Compound & Case & Method & Normal kinetic energy of SiF at 8.8 fs [eV] & Normal kinetic energy of SiF at 19.3 fs [eV] & Normal kinetic energy of SiF at 31.3 fs [eV] & Normal kinetic energy of SiF at 44.8 fs [eV] & Normal kinetic energy of SiF at 61.3 fs [eV] & Normal kinetic energy of SiF at 79.3 fs [eV] \\
\hline
HF/Si(100) at a coverage of 1.7 HF per nm² (starting from the clean p(2×2) buckled-dimer surface) & recoil ejection of SiF from the surface, 8.453 eV of recoil energy imparted along the outward normal to the entire SiF moiety, attached via 3 Si–Si bonds with its Si lying 1.50 Å beneath the topmost atom, 1.18 nm² simulation cell, 0 K, single run & r2SCAN molecular dynamics & 7.51 & 5.30 & 3.49 & 2.68 & 2.06 & 1.50 \\